Simulation summary

Within PBE+D3(BJ), TiSnSSe3 (P3m1, No. 156) is found to have a calculated band gap of 0.00 eV.

In experiments on unstrained GaInO3 (β-Ga2O3 type, C2/m), the band gap is 3.3 eV (approximate). GaInO3 (Cm, No. 8) (under uniaxial strain of +3% in the [001] direction) was studied in DFT-PBEsol, where its calculated band gap equals 1.15 eV.

Within mBJ, TaZrGaO6 (P4_2nm, No. 102) (at 7.5 gigapascals) is found to have a calculated band gap of 4.09 eV.

AlBi2ScO6 (R3, No. 146) was studied in DFT-PBEsol, where its calculated band gap equals 2.91 eV.